Crystal & Space group & Case & Theory & Theoretical electronic band gap [eV] & experiment \\
\hline
WMoRuCu & Pmm2 & - & HSE06 & 0.0 & - \\
HgCl$_{2}$ & Pnma & under biaxial strain of +1.5% in the (100) plane & HSE06+D3 & 4.4 & unstrained HgCl2 (Pnma): band gap 4.4 eV \\
YAl2B5N8 & P3m1 & - & HSE06+D3(BJ) & 0.0 & - \\
ordered Mg$_{0.5}$Hg$_{0.25}$Zn$_{0.25}$Te & P3m1 & - & HSE06 & 1.4 & - \\